DFT results

A Tc-on-Ge substitution in rutile GeO$_2$ (space group #136) (charge 0, spin 3/2, about D2h symmetry, nucleus: Ge with 6 O at 1.86 to 1.92 Å, 2.92 Å from the atom with the most spin, mean of 2 alike) was studied in PBEsol on HSE06 geometries, where its germanium-73 quadrupole coupling constant (QCC) equals -18.9 MHz and its N↑ − N↓ in the atom's Voronoi cell equals 0.014 electrons.